Q: What does PET-MAD-S 1.6 (machine-learned potential) give for Zr₂Ta₂WC₅ in C2/m, no. 12?
A: The K_0 is 252 GPa.

Q: What does SCAN+rVV10 give for DyCuSi in P6₃/mmc, no. 194?
A: The N(E) within ~0.2 eV of E_F is 1.387 states/eV per atom, the near-E_F spin polarization is -68.74 % and the maximum site-projected spin moment is 4.862 Bohr magnetons.